First-principles data

* Rb₃NbSeTe₃ (space group #160), ε_biax = -2.4% in the (0001) plane: r2SCAN (0001) out-of-plane strain 2.151 %
* Se₄O₉ (space group #148), ε_biax = -1% in the (0001) plane: r2SCAN+D3(BJ) (0001) out-of-plane strain 0.407 %
* 1T-HfS₂ (space group #164), ε_biax = +0.5% in the (0001) plane: r2SCAN+D3(BJ) (0001) out-of-plane strain -0.207 %
* Ba2Rh2Zn (space group R-3m), -2.4% biaxial strain in the (0001) plane: r2SCAN (0001) out-of-plane strain 2.052 %
* Ge₂Si (space group #156), ε_biax = -1.5% in the (0001) plane: r2SCAN (0001) out-of-plane strain 0.520 %
* MgZn₃Se₂Te₂ (space group #156), ε_biax = -1.2% in the (0001) plane: HSE06 (0001) out-of-plane strain 0.720 %
* Cs₃NaMoWO₈ (space group #156), ε_biax = -1% in the (0001) plane: r2SCAN (0001) out-of-plane strain 0.258 %
* TiSnTe₄ (space group #156), ε_biax = -1.5% in the (0001) plane: r2SCAN+rVV10 (0001) out-of-plane strain 2.142 %